Calculated properties

Formula; Symmetry; Functional; Result
Sn4Si4CGe7; Pm; r2SCAN meta-GGA; electronic DOS in a window of about ±0.4 eV centered on the Fermi energy 0.052 states/eV per atom
WMo3Se5Te3; Pm; HSE06+D3(BJ); "computed width of the largest electronic gap close to EF 0.941 eV; computed occupied-unoccupied gap 0.941 eV"
Co2Pt2Cu3; C2/m; EAM (force field); "arithmetic mean of the Voigt and Reuss shear moduli 50.56 GPa; Young's modulus (Voigt–Reuss–Hill average) 137.9 GPa; Poisson's ratio (Voigt–Reuss–Hill average) 0.364; speed of sound (longitudinal, polycrystalline) 4.153 km/s; transverse sound velocity vt of the polycrystalline aggregate 1.920 km/s; ΘD (elastic) 280.6 K"
ordered In2Se0.25S0.75; Cm; PET-MAD-S 1.6 (machine-learned potential); volume per atom 25.3 A^3/atom